Calculated properties

Formula & Symmetry & Functional & Average volume per atom [Å³/atom] \\
\hline
plutonium rhodium silicide (PuRh$_{2}$Si$_{2}$) & I4/mmm & r2SCAN meta-GGA & 16.6 \\
intermetallic GdCo$_{2}$In & Pmma & r2SCAN meta-GGA & 18.4 \\